Computed values

Sr2AgBi (Fm-3m), (110) surface, 11.2 Å film
functional: HSE06
ionisation energy: 3.01 eV

CaWO4 (I41/a), (101) surface, 9.5 Å film
functional: r2SCAN
ionisation energy: 6.38 eV

trigonal Rb2AgCoCl6(10-10) (#164), 5.9 Å film
functional: N12-SX
ionisation energy: 5.66 eV

rhombohedral ordered In0.25Ga0.75As0.25Sb0.75(11-20) (#160), 4.3 Å film
functional: r2SCAN
ionisation energy: 5.16 eV

GaAl2N3, film, in (010) orientation,, about 14 Å thick ({110} on the underlying cubic axes), with B for the outermost Al
functional: HSEsol
ionisation energy: 6.61 eV

hexagonal MgPbSSe(11-20) (#187), 6.0 Å film
functional: PBEsol
ionisation energy: 4.91 eV

orthorhombic strontium zincate(100) (#62), 5.8 Å film
functional: BEEF-vdW
ionisation energy: 5.33 eV

rhombohedral LaAgSeTe(11-20) (#166), 4.7 Å film
functional: HISS
ionisation energy: 5.68 eV